Simulation summary

Compound & System & Method & Remark & Effective coordination number (ECN) in cation layer 1 from the surface, top and bottom averaged & Effective coordination number (ECN) in cation layer 3 from the surface, top and bottom averaged & Effective coordination number (ECN) in cation layer 4 from the surface, top and bottom averaged \\
\hline
slab model of the tetragonal Hf$_{0.5}$Zr$_{0.5}$O$_2$ (100) surface (P42/nmc, free-standing, 8 cation layers) & planes indexed in a 3.6 × 3.6 × 5.2 Å lattice, alternating hafnium and zirconium planes, NH replacing oxygen at 1 site(s) per 37 Å² on each face & r2SCAN+rVV10 & not checked against measurements; it may have no barrier to the lower form; only metastable & 5.4 & 7.1 & 6.9 \\